Calculated properties

Formula; Space group; System; Theory; Atomic volume [Å³ per atom]
CdZn2Se3; P3m1; at 4.5 GPa; DFT (PBEsol); 22.6